DFT results

BaCu2ZrSe4 (I222) by r2SCAN+rVV10 → E above hull 136 meV/atom, crystal binding energy relative to isolated atoms 4.57 eV per atom, theoretical density 5.27 g/cm³
Rb₂SrPuO₄ (rubidium strontium plutonium oxide) (P2/m) by r2SCAN shifted to the HSE06 gap → long-wavelength refractive index 1.83, electronic contribution to the dielectric constant 3.34, optical constant n at 589 nm 1.86, long-wavelength birefringence 0.126, Δn at 589 nm 0.141, V-number 34
La₂Pd₂Ge (lanthanum palladium germanide) (C2/c) by r2SCAN → elastic constant C46 2.7 GPa
UAl₂Si (uranium aluminum silicide) (P4/mmm) by r2SCAN → Si 3p electron count per atom (filled states) 2.4, band center ε_3p − EF of occupied Si states -3.20 eV
Th₂OsPt₃Si₄ (thorium osmium platinum silicide) (P4̄m2) by r2SCAN → density of electronic states at εF 0.30 per eV per atom
Y-Cu-Au-Al compound Y₂CuAu₃Al₄ (P4̄m2) by r2SCAN → interband contribution to ε2 at 0.5 eV 62, interband contribution to ε2 at 0.75 eV 39, interband contribution to ε2 at 1 eV 23, interband contribution to ε2 at 1.25 eV 20, interband contribution to ε2 at 1.5 eV 17, interband contribution to ε2 at 2 eV 8.1
SrRhPdSb₂ (strontium rhodium palladium antimonide) (P4/nmm) by r2SCAN → optical dielectric constant (real part, 633 nm) -5.8, Im(ε) at 633 nm 6.4
NdPuN2I (P21/m) by r2SCAN → size of the spin moment μS per plutonium atom with spin-orbit interaction, neglecting 4f moments 3.31 μB